Crystal	Case	Theory	Remark	Result
a shorted capacitor of wurtzite Al0.67Sc0.33N (0001) between Mo(110) electrodes	8 cation planes thick, ordered alloy with zigzag chains of the rarer cation, bcc Mo strained to fit the film, single domain, with 1/3 O added for each outermost cation at its top interface	RPBE on r2SCAN+rVV10 geometries	not checked against measurements; an interface reacted	polarisation-induced change in mean electron barrier Δφn (both interfaces, up state minus down state) -0.28 eV; [E(P↑) − E(P↓)]/A -0.65 J m-2
clean (110) surface of GaP	reaction Zn (adatom) + Ga (top layer) → Zn (top layer) + Ga (adatom) (an adatom's exchange into the top layer), 1.25 nm² surface cell	rev-vdW-DF2//r2SCAN+rVV10	not checked against measurements	reaction energy (negative = exothermic) -0.08 eV